First-principles data

* LaCuSTe (space group P21/c): vdW-DF3-opt1 E_form -1.38 eV atom⁻¹
* SrZn2Sb2O8 (space group P-3): MS2 E_form -1.68 eV atom⁻¹
* Ge4C (space group C2/m): DFT (r2SCAN) E_form 0.37 eV atom⁻¹
* La2Au4Zn2AlGa (space group C222): DFT (r2SCAN) E_form -0.69 eV atom⁻¹
* MgB7 (magnesium heptaboride) (space group Imma): AM05 (remark: doubtful: it includes the strain energy of another functional's geometry) E_form -0.13 eV atom⁻¹
* K3AgH4 (space group Imm2): hybrid DFT (HSE06) E_form -0.10 eV atom⁻¹
* CoCuAl12 (space group Cmmm): PET-OMat-S (machine-learned potential) E_form -0.10 eV atom⁻¹
* Hf3TiBi4 (space group Pmmn), 2D sheet, 1 layer: rVV10 E_form 0.00 eV atom⁻¹
* SrTaNO2 (space group Pmc21): DFT (LDA) (remark: doubtful: it includes the strain energy of another functional's geometry) E_form -2.81 eV atom⁻¹
* PdNiIn2Bi (space group P3m1): r2SCAN+rVV10 (remark: doubtful: it includes the strain energy of another functional's geometry) E_form -0.18 eV atom⁻¹
* Y4Ni2Ru2Ga (space group Cm): DFT (r2SCAN) E_form -0.47 eV atom⁻¹
* AgZnGaS3 (space group Cm): DFT (LDA) (remark: doubtful: it includes the strain energy of another functional's geometry) E_form -0.69 eV atom⁻¹
* Sr4Pt2Cd6Al5Ga3 (space group Fmm2): DFT (r2SCAN) E_form -0.41 eV atom⁻¹
* La3RhAu (space group Cmcm): DFT (r2SCAN) E_form -0.71 eV atom⁻¹
* TiPdSi (space group P-62m): hybrid DFT (HSE06) (remark: doubtful: it includes the strain energy of another functional's geometry) E_form -0.92 eV atom⁻¹
* VSe2 (space group R3m): rVV10 E_form -0.64 eV atom⁻¹
* TaNbWMo (space group F-43m): DFT (r2SCAN) E_form -0.11 eV atom⁻¹
* LuScNiGa (space group I4/mmm): BEEF-vdW (remark: doubtful: it includes the strain energy of another functional's geometry) E_form -0.52 eV atom⁻¹
* Ni9PbGe2 (space group P-3m1): DFT (PBEsol) E_form -0.16 eV atom⁻¹
* Ca6SnGeO2 (space group Pmma): DFT (r2SCAN) E_form -1.78 eV atom⁻¹
* HfZrBr4Cl2 (space group C2): DFT (LDA) (remark: doubtful: it includes the strain energy of another functional's geometry) E_form -1.89 eV atom⁻¹
* NbW3Mo2 (space group Imma): hybrid DFT (HSE06) (remark: doubtful: it includes the strain energy of another functional's geometry) E_form -0.07 eV atom⁻¹
* TaV2SnS8 (space group P2/m): rev-vdW-DF2 E_form -0.86 eV atom⁻¹
* Na2Li2HfO4 (space group C2/m): SevenNet-l3i5+D3(BJ) (machine-learned potential) E_form -2.44 eV atom⁻¹